DFT results

Crystal; Space group; System; Method; Remark; Calculated Eg [eV]
PtTa5; C2/m, No. 12; -; MS-PBEl; -; 0.00
InAl2As3; Imm2; at 1 GPa; rMGGAC; doubtful: the run may have ended in a false, metastable or unconverged electronic or spin state; 2.04
potassium azide; R-3m, No. 166; -; r²SCAN+D3(BJ)-ATM; -; 4.72
InWO4; P21/c, No. 14; -3.6% strain along [100], no Poisson relaxation; DFT (PBEsol); -; 0.00
Ru2HfSi2; I4/mmm, No. 139; using the HfNi2Si2 cell parameters; DFT (r2SCAN); -; 0.00
Ge6SiO8; F-43m; -; LAK; -; 2.86
Pt3Au; I4/mmm, No. 139; -; hybrid DFT (HSE06); -; 0.00
Rb2AgRhF6; Fm-3m; -; DFT (PBEsol); -; 1.28